Calculated properties

## gaseous SiCl3(Me-amd), name: trichloro(N,N'-dimethylacetamidinato)silane
G0W0@ωB97X-D3(BJ)//ωB97X-D3(BJ) results
remark: not checked against measurements
negative of the energy of occupied level 20 relative to vacuum, counted from the highest, degenerate levels grouped: 22.1 eV
negative of the energy of occupied level 21 relative to vacuum, counted from the highest, degenerate levels grouped: 23.9 eV
negative of the energy of occupied level 22 relative to vacuum, counted from the highest, degenerate levels grouped: 24.1 eV
negative of the energy of occupied level 23 relative to vacuum, counted from the highest, degenerate levels grouped: 24.4 eV
negative of the energy of occupied level 24 relative to vacuum, counted from the highest, degenerate levels grouped: 24.8 eV
negative of the energy of occupied level 25 relative to vacuum, counted from the highest, degenerate levels grouped: 25.3 eV

## gaseous BCl2(iPr-amd), name: dichloro(N,N'-diisopropylacetamidinato)borane
G0W0@ωB97X-D3(BJ)//ωB97X-D3(BJ) results
remark: not checked against measurements
negative of the energy of occupied level 20 relative to vacuum, counted from the highest, degenerate levels grouped: 20.9 eV
negative of the energy of occupied level 21 relative to vacuum, counted from the highest, degenerate levels grouped: 22.5 eV
negative of the energy of occupied level 22 relative to vacuum, counted from the highest, degenerate levels grouped: 23.8 eV
negative of the energy of occupied level 23 relative to vacuum, counted from the highest, degenerate levels grouped: 24.0 eV
negative of the energy of occupied level 24 relative to vacuum, counted from the highest, degenerate levels grouped: 24.5 eV
negative of the energy of occupied level 25 relative to vacuum, counted from the highest, degenerate levels grouped: 24.7 eV

## gaseous ZnEt2(OH2), name: aquadiethylzinc
G0W0@ωB97X-D3(BJ)//ωB97X-D3(BJ) results
remark: not checked against measurements
negative of the energy of occupied level 20 relative to vacuum, counted from the highest, degenerate levels grouped: 33.1 eV

## gaseous In(OH)(Me-amd)2, name: bis(N,N'-dimethylacetamidinato)(hydroxo)indium
G0W0@ωB97X-D3(BJ)//ωB97X-D3(BJ) results
remark: not checked against measurements
negative of the energy of occupied level 20 relative to vacuum, counted from the highest, degenerate levels grouped: 23.3 eV
negative of the energy of occupied level 21 relative to vacuum, counted from the highest, degenerate levels grouped: 23.7 eV
negative of the energy of occupied level 22 relative to vacuum, counted from the highest, degenerate levels grouped: 26.4 eV
negative of the energy of occupied level 23 relative to vacuum, counted from the highest, degenerate levels grouped: 28.4 eV
negative of the energy of occupied level 24 relative to vacuum, counted from the highest, degenerate levels grouped: 28.9 eV